Simulation summary

| Compound | Space group | Method | Calculated largest E_g near the Fermi energy [eV] | Calculated energy of the lowest unoccupied state relative to the highest occupied state [eV] |
|---|---|---|---|---|
| Ga3As2Sb | P-4m2, No. 115 | DFT-r2SCAN | 0.393 | 0.393 |